According to r²SCAN+U shifted to the HSE06 gap, CaFeTeO<sub>6</sub> (space group P-31c, trigonal) has a theoretical onset energy in excess of the band gap E<sub>g</sub> of 0.13 eV, an absorption threshold for vertical transitions at α = 10 μm⁻¹ of 2.00 eV, a coefficient of direct absorption for 589 nm light of 11 per μm and an ideal solar cell efficiency for a 0.5 μm thick absorber with direct absorption only of 20.8 %.
According to r2SCAN meta-GGA, LaMg<sub>3</sub>Rh<sub>4</sub> (space group P4/mmm, tetragonal) has a volume-normalized absorption cross section of a small nanosphere in water (400–700 nm) of 18 μm²/μm³ and a volume-normalized absorption cross section of a small nanosphere in water (700–1350 nm) of 5.2 μm²/μm³.
According to r2SCAN meta-GGA, Nb<sub>3</sub>Sb<sub>2</sub>S<sub>6</sub> (space group P6<sub>3</sub>/mcm, hexagonal) has a ⟨ε<sub>2</sub>^inter⟩ (800–2500 nm) of 6.8.
At the r²SCAN+SOC level, PdV<sub>4</sub>Se<sub>8</sub> (space group F-43m, cubic) shows a spin magnetization of 0.30 T.
According to r2SCAN meta-GGA, LiSr2InB4O10 (space group P21/c) has an electron band mass of 0.58 m₀.
According to r²SCAN+rVV10, RbScPuBr<sub>6</sub> (space group P-31c, trigonal) has a hull distance of 33 meV per atom, a cohesive energy of 3.88 eV per atom, a density of 4.27 g/cc and a ΔE<sub>f</sub> with SOC of -1.887 eV per atom.
According to r²SCAN+rVV10, SrRhSb (space group P2<sub>1</sub>/c, monoclinic) (remark: metallic, and in good metals electrons carry most of the heat) has a ratio of bulk modulus to shear modulus of 2.58, a v<sub>l</sub> of 3.58 km/s, a shear wave velocity of 1.81 km/s, a mean acoustic wave velocity of 2.03 km/s, a θ<sub>D</sub> of 205 K and a minimum lattice thermal conductivity κ<sub>min</sub> of 0.46 W m⁻¹ K⁻¹.
At the r2SCAN meta-GGA level, Ca<sub>3</sub>SiN<sub>3</sub>H (space group C2/c, monoclinic) shows an energy separation between the two highest valence bands of 0.00 eV.